Computed values

r2SCAN run on tetragonal SrAuMnAs₂ (I4̄m2, tetragonal) finished: density = 7.369 g/cm³, mean distance to the nearest neighbour = 2.767 Å, lattice constant a = 4.180 Å, lattice constant c = 12.62 Å, mean distance from the Au site to its 4 nearest neighbours = 2.622 Å
PBEsol run on hexagonal Bi₂GaInS₆ (P6̄m2, hexagonal) finished: density = 5.426 g/cm³, mean distance to the nearest neighbour = 2.538 Å, lattice constant a = 4.250 Å, lattice constant c = 15.55 Å, mean distance from the S site to its first shell of neighbours = 2.606 Å
PBE run on Rb2PdCl4 (P4/mmm) finished: density = 2.899 g/cm³, mean distance to the nearest neighbour = 2.648 Å, lattice constant a = 7.349 Å, lattice constant c = 4.445 Å, mean distance from the Rb site to its 8 nearest neighbours = 3.429 Å [experiment: a = 7.27 Å (tetragonal, X-ray diffraction)]
PBEsol run on TaTi3Si8 (Pmm2) finished: density = 5.407 g/cm³, mean distance to the nearest neighbour = 2.495 Å, lattice constant a = 3.518 Å, lattice constant b = 3.571 Å, lattice constant c = 13.43 Å, mean distance from the Ta site to its 10 nearest neighbours = 2.696 Å